Calculated properties

When C28H26N4O4 (space group P-1) is calculated with HSE06 hybrid DFT, the computed bandgap energy is 3.3 eV.
We ran r²SCAN+rVV10 on SnCs2ICl3 (space group I4mm) and found that its computed bandgap energy is 1.6 eV.
When YP5O14 (space group P1) is calculated with HSE06 hybrid DFT, the computed bandgap energy is 7.5 eV.
When PtWTi2 (space group P4/mmm) is calculated with r2SCAN meta-GGA, the computed bandgap energy is 0.0 eV.
We ran HSE06 hybrid DFT on CmTaO4 (space group C2/c) and found that its computed bandgap energy is 5.4 eV.
When alpha-CrF4 is calculated with HSE06 hybrid DFT, the computed bandgap energy is 3.5 eV.
We ran HSE06 hybrid DFT on CoAgCl4 (space group P2/c) and found that its computed bandgap energy is 1.3 eV.
When FeTaP (space group Pnma) is calculated with HSE06 hybrid DFT, the computed bandgap energy is 0.0 eV.
We ran HSE06 hybrid DFT on VMg3O4 (space group Pm-3m) and found that its computed bandgap energy is 2.8 eV.
We ran r2SCAN meta-GGA on ZnCo3 (space group P4/mmm) and found that its computed bandgap energy is 0.0 eV.
When FeKAsF6 (space group C2) is calculated with HSE06 hybrid DFT, the computed bandgap energy is 4.1 eV.
We ran r²SCAN+U+rVV10 on MnSrKCl6 (space group C2/c) and found that its computed bandgap energy is 0.7 eV.
When PtRhYSi2 (space group P4/nmm) is calculated with r2SCAN meta-GGA, the computed bandgap energy is 0.0 eV.
We ran HSE06 hybrid DFT on Cr2Al4O9 (space group P-3c1) and found that its computed bandgap energy is 5.4 eV.
We ran HSE06 hybrid DFT on TiInCuTe3 (space group P21/m) and found that its computed bandgap energy is 0.0 eV.
We ran r2SCAN meta-GGA on YMgB5O10 (space group P21/c) and found that its computed bandgap energy is 6.8 eV.